{"compound": "orthorhombic C6H3I3", "space_group": "P212121", "system": "at 6 gigapascals", "method": "rev-vdW-DF2", "computed E_gap [eV]": 2.29}
{"compound": "rhombohedral CaSiH6", "space_group": "R-3", "method": "r²SCAN", "computed E_gap [eV]": 2.31}